Calculations on Fe–Sc–B glass (56 at.% Fe, 13 at.% Sc and 31 at.% B) with r2SCAN (remark: a learned potential made the glass) yield a harmonic heat capacity (100 K) of 0.237 J/(g K), a harmonic heat capacity (150 K) of 0.350 J/(g K), a harmonic heat capacity (200 K) of 0.424 J/(g K), a harmonic heat capacity (250 K) of 0.473 J/(g K), a harmonic heat capacity (300 K) of 0.507 J/(g K) and a harmonic heat capacity (400 K) of 0.548 J/(g K).